DFT results

Crystal & Symmetry & System & Functional & Remark & Result \\
\hline
Bi2MgO5 & Pbca & (010) surface & r2SCAN & on (010), nearest to O & kinetic barrier to dissociation of surface-bound H2 with the r2SCAN meta-GGA 0.92 eV; DFT-r2SCAN reaction barrier for H2 dissociation starting from the free molecule and clean surface 0.852 eV; energy of the H2 dissociation transition state with the r2SCAN functional 0.85 eV \\
tetragonal Sc4O5 & No. 87 & (100)-oriented surface & r2SCAN & on (100), next to Sc & kinetic barrier to dissociation of surface-bound H2 with the r2SCAN meta-GGA 0.10 eV; energy of the H2 dissociation transition state with the r2SCAN functional 0.00 eV; final-state energy for H2 dissociation onto adjacent sites (r2SCAN) -1.23 eV \\
orthorhombic ZrTi2O & No. 65 & (021)-oriented surface & r2SCAN & on (021), next to Zr & kinetic barrier to dissociation of surface-bound H2 with the r2SCAN meta-GGA 0.08 eV \\
tetragonal ZnGa2SiAs4 & No. 121 & (102)-oriented surface & r2SCAN & on (102), next to As and Ga & kinetic barrier to dissociation of surface-bound H2 with the r2SCAN meta-GGA 0.60 eV; DFT-r2SCAN reaction barrier for H2 dissociation starting from the free molecule and clean surface 0.544 eV; final-state energy for H2 dissociation onto adjacent sites (r2SCAN) -0.33 eV; energy of the H2 dissociation transition state with the r2SCAN functional 0.54 eV \\
TaMnSi & P-62m & (131) surface & r2SCAN & on the MnSi side of (131), nearest to Ta & kinetic barrier to dissociation of surface-bound H2 with the r2SCAN meta-GGA 0.01 eV; energy of the H2 dissociation transition state with the r2SCAN functional -0.68 eV \\
orthorhombic Ag2CdGeS4 & No. 33 & (100)-oriented surface & r2SCAN & on (100), next to Cd and S & kinetic barrier to dissociation of surface-bound H2 with the r2SCAN meta-GGA 1.22 eV; DFT-r2SCAN reaction barrier for H2 dissociation starting from the free molecule and clean surface 1.161 eV; final-state energy for H2 dissociation onto adjacent sites (r2SCAN) 0.71 eV; energy of the H2 dissociation transition state with the r2SCAN functional 1.16 eV \\
trigonal Mg3BiSb & No. 156 & (11-20)-oriented surface & r2SCAN & on (11−20), next to Mg and Sb & kinetic barrier to dissociation of surface-bound H2 with the r2SCAN meta-GGA 0.86 eV; DFT-r2SCAN reaction barrier for H2 dissociation starting from the free molecule and clean surface 0.704 eV; final-state energy for H2 dissociation onto adjacent sites (r2SCAN) 0.29 eV; energy of the H2 dissociation transition state with the r2SCAN functional 0.70 eV \\
B1 SrTe & - & (100)-oriented surface & r2SCAN & on (100), next to Sr and Te & kinetic barrier to dissociation of surface-bound H2 with the r2SCAN meta-GGA 1.90 eV; DFT-r2SCAN reaction barrier for H2 dissociation starting from the free molecule and clean surface 1.823 eV; final-state energy for H2 dissociation onto adjacent sites (r2SCAN) 1.78 eV; energy of the H2 dissociation transition state with the r2SCAN functional 1.82 eV \\
Zr3GaO & Cmcm & (130) surface & r2SCAN & on (130), next to Zr & kinetic barrier to dissociation of surface-bound H2 with the r2SCAN meta-GGA 0.10 eV; energy of the H2 dissociation transition state with the r2SCAN functional -0.39 eV \\
Nb5Sb4 & I4/m & (110) surface & r2SCAN & on (110), next to Nb & kinetic barrier to dissociation of surface-bound H2 with the r2SCAN meta-GGA 0.81 eV; DFT-r2SCAN reaction barrier for H2 dissociation starting from the free molecule and clean surface 0.47 eV; final-state energy for H2 dissociation onto adjacent sites (r2SCAN) 0.28 eV; energy of the H2 dissociation transition state with the r2SCAN functional 0.47 eV \\
YMgAl & P-62m & (10-10) surface & r2SCAN & on the YMgAl side of (10−10), next to Al and Y & kinetic barrier to dissociation of surface-bound H2 with the r2SCAN meta-GGA 0.05 eV; energy of the H2 dissociation transition state with the r2SCAN functional -0.28 eV \\
trigonal AlIr2O6 & No. 150 & (10-10)-oriented surface & r2SCAN & on (10−10), next to Ir and O & kinetic barrier to dissociation of surface-bound H2 with the r2SCAN meta-GGA 0.30 eV; final-state energy for H2 dissociation onto adjacent sites (r2SCAN) -1.32 eV; energy of the H2 dissociation transition state with the r2SCAN functional -0.27 eV \\
rhombohedral Y2Rh3Ge & No. 166 & (01-12)-oriented surface & r2SCAN & on (01−12), next to Rh & kinetic barrier to dissociation of surface-bound H2 with the r2SCAN meta-GGA 0.03 eV; energy of the H2 dissociation transition state with the r2SCAN functional -0.17 eV \\